Calculations on spinel ZnGa2O4 (space group Fd-3m) with SevenNet-l3i5 (machine-learned potential) yield a formation energy per atom of -1.78 eV/atom. Calculations on MgNbCo$_{2}$ (space group P4/mmm, no. 123) with LDA (remark: doubtful: it includes the strain energy of another functional's geometry) yield a formation energy per atom of -0.09 eV/atom. With r2SCAN+rVV10, we obtain for VNi14Ge (space group P4/mmm) (remark: doubtful) a DOS near E$_{F}$ (about ±0.4 eV) of 0.999 states/eV per atom, a DOS spin polarization near E$_{F}$ of -61.93 % and a largest on-site spin moment of 0.909 μB. Calculations on MgMnGe (space group P4/nmm) with LDA (remark: doubtful: it includes the strain energy of another functional's geometry) yield a formation energy per atom of -0.18 eV/atom. With r2SCAN+SOC, we obtain for Nb$_\text{Ti}$ in TiRuAl$_{5}$ (space group P4/mmm, no. 123) (1/4 substitution) a ΔE$_{sub}$ of 0.27 eV. Calculations on Hf$_{6}$N$_{5}$(110) surface (space group C2/m, no. 12) (13.7 Å thin film) with r²SCAN yield a surface energy γ of 2.40 J/m². With HSE06, we obtain for ordered Hg$_{0.5}$Zn$_{0.5}$Se(100) surface (space group Pna2$_{1}$, no. 33) (7.2 Å thin film) a ⟨d$_{NN}$⟩ of 2.452 Å, a film thickness measured between the outermost atomic centers of 5.407 Å and a shortest nearest-neighbor distance of 2.360 Å. With GGA-PBEsol, we obtain for a neutral Sn vacancy in Ba3Zn2Sn2 (space group C2/m) (28-atom cell) a DOS near E$_{F}$ (about ±0.4 eV) of 0.701 states/eV per atom. With vdW-DF-cx, we obtain for Cu2HgGeS2Te2 (space group Fmm2) (remark: doubtful: the average over energy may be far from the value at the Fermi level itself, and can even change the other way) a DOS near E$_{F}$ (about ±0.4 eV) of 0.160 states/eV per atom. With HSE06, we obtain for a neutral Li-on-Sb antisite in K2LiSb (space group Cmcm) (32-atom cell) a computed largest gap near E$_{F}$ of 0.941 eV and a computed energy gap between occupied and unoccupied states of 0.000 eV. Calculations on a neutral O vacancy in Ba4PtO6 (space group R-3c) (44-atom cell) with r²SCAN yield a computed largest gap near E$_{F}$ of 2.123 eV and a computed energy gap between occupied and unoccupied states of 2.123 eV. With PET-OMAD-S (machine-learned potential), we obtain for ordered Be$_{2}$Hf$_{0.25}$Zr$_{0.75}$ (space group Fmmm, no. 69) a G$_{VRH}$ of 74.03 GPa, a Young's modulus (Voigt–Reuss–Hill average) of 179.7 GPa, a max. Γ phonon freq. (computed cell) of 583.2 cm⁻¹, a mixing energy relative to Be$_{2}$Hf and Be$_{2}$Zr in the P6/mmm structure of 0.744 meV/atom, a Poisson's ratio (Hill) of 0.214 and a polycrystalline longitudinal sound velocity of 6.087 km/s. With HSE06, we obtain for the (100) surface of CsNaPtAs2 (space group Cmcm) (13.6 Å film) an ionisation energy of 3.25 eV. With GGA-PBEsol, we obtain for Pd4Ag3AuZn2 (space group Amm2) a bulk elastic modulus of 155 GPa. Calculations on the F6 La1 Na1 Rb2(100) surface (space group I4/m, #87) (12.7 Å film) with GGA-PBEsol yield an electron affinity (EA) of 1.66 eV. With HISS, we obtain for Gd$_\text{i}^{×}$ in CsGdS$_{2}$ (space group R$\bar{3}$m, no. 166) (28-atom simulation cell) a computed largest gap near E$_{F}$ of 2.734 eV, a computed energy gap between occupied and unoccupied states of 0.202 eV, a net μ$_{spin}$ per cell of 59 μB and a largest on-site spin moment of 7.564 μB.